r2SCAN+rVV10 run on Ta2PdSe2S4 in C2/m finished: volume per atom = 20.7 Å³/atom
r2SCAN+rVV10 run on Rb2SnCl4F2 in C2/m finished: volume per atom = 24.3 Å³/atom
r2SCAN+rVV10 run on RbAc2AgS4 in Cmcm finished: volume per atom = 29.3 Å³/atom
r2SCAN+rVV10 run on AgAl5Se8 in P-42m finished: volume per atom = 24.5 Å³/atom